First-principles data

Calculations on the gas-phase protolysis Al(CH3)2Cl + HI → Al(CH3)2I + HCl with ωB97M-V//ωB97X-D3(BJ) (remark: this method missed its lab check on activation energies; the saddle lies below the separated products) yield a 298 K activation enthalpy for the singlet channel measured from the separated-reactant asymptote of 2.1 kJ/mol.
Calculations on the gas-phase reaction Mo(O)HBr3 → MoOBr2 + HBr with CCSD(T)//ωB97M-V (remark: not checked against measurements; the products need a change of spin) yield an enthalpy of activation, ΔH‡, at T = 298 K for one step of 85.4 kJ/mol.
Calculations on the insertion reaction BBr3 + SiCl2 → BBr2SiBrCl2 in the gas phase with r²SCAN-D4//ωB97X-D3(BJ) (remark: the same calculation in ωB97M-V missed its lab check on activation energies) yield a 298 K activation enthalpy for the singlet channel measured from the separated-reactant asymptote of -10.5 kJ/mol.
Calculations on the gas-phase reaction SiI(CH3)3 → Si(CH2)(CH3)2 + HI with rev-vdW-DF2//ωB97M-V (remark: the same calculation in ωB97M-V missed its lab check on main-group barriers; the saddle lies below the separated products) yield a ΔH‡ at 298 K for one step of 254.3 kJ/mol.
Calculations on the gas-phase reaction ReO3(OiPr) → ReO3H + Me2CO with PBE0-D3(BJ) (remark: not checked against measurements) yield an enthalpy of activation, ΔH‡, at T = 298 K for one step of 205.9 kJ/mol and a single-step entropy of the transition state relative to the reactants at 298 K and 1 bar of -12 J/(mol K).
Calculations on the oxidative addition Ir(CH2CHCH2)(CO)3(g) + NH3(g) → IrH(CH2CHCH2)(NH2)(CO)3(g) with PBE0-D3(BJ)//ωB97X-D3(BJ) (remark: the same calculation in ωB97M-V missed its lab check on activation energies) yield a 298 K activation enthalpy for the singlet channel measured from the separated-reactant asymptote of 181.9 kJ/mol.
Calculations on the gas-phase reaction GeCl4 + NH3 → GeCl3(NH2) + HCl with CCSD(T)//PBE0-D3(BJ) (remark: not checked against measurements; the barrier from the reactants' complex may be much higher) yield a Δ‡H (one step, 298 K, from separated reactants) of 72.1 kJ/mol.
Calculations on the gas-phase reaction Ga(iBu)3 → GaH(iBu)2 + Me2C=CH2 with ωB97M(2)//PBE0-D3(BJ) (remark: the same calculation in ωB97M-V missed its lab check) yield an enthalpy of activation, ΔH‡, at T = 298 K for one step of 128.4 kJ/mol.
With PBE0-D3(BJ)//ωB97X-D3(BJ), we obtain for the gas-phase reaction MoO2Br2 + C6H5OH → MoO(OC6H5)(OH)Br2 (second reactant: a molecular model of a phenolic hydroxyl; surface modeled: an oxidised carbon mask, or a resist) (remark: not checked against measurements) a 298 K activation enthalpy for the singlet channel measured from the separated-reactant asymptote of 63.8 kJ/mol.
Calculations on the gas-phase reaction MoO2(acac)2 + NH3 → MoO2(NH2)(acac) + Hacac (acac: acetylacetonato) with ωB97M(2)//ωB97M-V (remark: not checked against measurements; the saddle lies below the separated products; the barrier from the reactants' complex may be much higher) yield a Δ‡H (one step, 298 K, from separated reactants) of 28.2 kJ/mol.
With r²SCAN-D4//ωB97X-D3(BJ), we obtain for the gas-phase silylation TiBr4 + SiHCl3 → Ti(SiCl3)Br3 + HBr (remark: not checked against measurements) a 298 K activation enthalpy for the singlet channel measured from the separated-reactant asymptote of 199.1 kJ/mol.
With ωB97M(2)//PBE0-D3(BJ), we obtain for the gas-phase reaction SiH3(NsBu2) + NH3 → SiH3(NH2) + HNsBu2 (remark: not checked against measurements; the barrier from the reactants' complex may be much higher) a Δ‡H (one step, 298 K, from separated reactants) of 120.2 kJ/mol.